DFT results

| Compound | Space group | Theory | Remark | Result |
|---|---|---|---|---|
| Mg10Ir19B16 | I-43m | DFT-r2SCAN | - | C11 286 GPa; C12 177 GPa; C44 81.1 GPa |
| ScAlF6 | R-3 | DFT-r2SCAN | - | C11 66.8 GPa; C12 -35.9 GPa; C13 18.0 GPa; C33 104 GPa; C44 52.3 GPa; C14 -25.4 GPa |
| TaTe5 | Cmcm | r²SCAN+rVV10 | metallic, and in good metals electrons carry most of the heat | ratio of bulk to shear moduli (K/G) 1.89; longitudinal sound velocity vL 2.32 km s⁻¹; vt 1.29 km s⁻¹; average elastic wave velocity vm 1.44 km s⁻¹; Debye temperature θD 136 K; minimum lattice contribution to the thermal conductivity 0.27 W/(m·K) |
| ordered Ta₀.₅Nb₀.₅B₂ | Immm, orthorhombic | DFT-r2SCAN | - | unscreened plasma frequency 8.13 eV; square root of the mean-square Fermi velocity 8.47 ×10⁵ m/s; product of electrical resistivity ρ and carrier mean free path λ 6.77 ×10⁻¹⁶ Ω m²; minimum plasma energy ħω_p 7.60 eV; ωp,max 8.58 eV; resistivity–mean free path product along the best axis 6.09 ×10⁻¹⁶ Ω m² |
| Zn2ZrF8 | C2/m | DFT-r2SCAN | - | electron effective mass me* at 16° from c 0.93 mₑ; conduction-band effective mass 16° off the bc-plane normal 0.95 mₑ; electron effective mass along the b axis 0.99 mₑ |
| LuPt₂Si₂ | I4/mmm, tetragonal | DFT-r2SCAN | - | unscreened plasma frequency 5.19 eV; square root of the mean-square Fermi velocity 5.81 ×10⁵ m/s; product of electrical resistivity ρ and carrier mean free path λ 11.2 ×10⁻¹⁶ Ω m²; minimum plasma energy ħω_p 4.83 eV; ωp,max 5.84 eV; resistivity–mean free path product along the best axis 9.16 ×10⁻¹⁶ Ω m² |
| SrZnCr(PO₄)₂ | P1̄, triclinic | r²SCAN+U | - | mean Bader charge on strontium atoms 1.71 e; mean Bader charge on zinc atoms 1.41 e; mean Bader charge on chromium atoms 1.51 e; mean Bader charge on phosphorus atoms 3.87 e; mean Bader charge on oxygen atoms -1.54 e |
| AgBiMgCl₆ | P3̄1c, trigonal | r²SCAN+rVV10 | - | mean Bader charge on silver atoms 0.67 e; mean Bader charge on bismuth atoms 1.75 e; mean Bader charge on magnesium atoms 1.74 e; mean Bader charge on chlorine atoms -0.69 e |
| ZrOsP | P6̄2m, hexagonal | DFT-r2SCAN | - | ħω_p (intraband, unscreened) 3.08 eV; minimum unscreened plasma energy over polarizations 2.16 eV; lowest bulk plasmon energy 21.41 eV; total solar absorptance of an opaque surface 48 %; visible light transmittance of a 10 nm film 21 %; hyperbolic bandwidth 0.00 eV |
| ZnCl2 | P42/nmc | r²SCAN+rVV10 | - | average electron effective mass 0.39 mₑ |
| CsNbWO₆ | Imma, orthorhombic | DFT-r2SCAN | - | ΔE_hull 0.0 meV per atom; atomisation energy per atom 6.21 eV/atom; density ρ 5.97 g/cm³; SOC-corrected formation energy -2.630 eV/atom |
| ScCrF5 | P21/c | r²SCAN+U | - | mean local plus induced spin moment per Cr atom 4 μ_B |
| BaCrF₆ | C2/m, monoclinic | r²SCAN+U | - | 300 K effective density of valence-band states NV 2.3e+20 per cm³; separation of the two highest valence bands in the VBM spin channel 0.09 eV; separation of the valence-band edges of the two spin channels 1.25 eV |
| (H3O)Br·3H2O | P21 | r²SCAN+rVV10 | - | mean atomic volume 9.3 Å³ per atom |
| NiAuZn | Cm, monoclinic | DFT-r2SCAN | - | enthalpy of formation -0.13 eV/atom |
| Sr₃Ni₂Sn₃ | C2/m, monoclinic | DFT-r2SCAN | - | ħω_p (intraband, unscreened) 3.04 eV; minimum unscreened plasma energy over polarizations 2.05 eV; lowest bulk plasmon energy 11.69 eV; plasmonic quality factor −ε1/ε2 at 633 nm 0.45; total solar absorptance of an opaque surface 43 %; visible light transmittance of a 10 nm film 42 % |